First-principles data

When monoclinic AgS2Y in C2/m is calculated with PET-OMAD-S+D3(BJ) (machine-learned potential), the E_form is -1.45 eV atom⁻¹.
Experimentally, Li2O (Fm-3m) has a formation enthalpy of -597.9 kJ/mol (cubic, 298.15 K). When Li2O in Fm-3m is calculated with MACE-MPA-0 (machine-learned potential), the E_form is -1.91 eV atom⁻¹.
We ran PBEsol on Ba2LiAg3In4 in P-4m2 and found that its E_form is -0.31 eV atom⁻¹.
When tetragonal Al2Ba2GaIn5 in P-4m2 is calculated with PET-OMAD-S (machine-learned potential), the E_form is -0.35 eV atom⁻¹.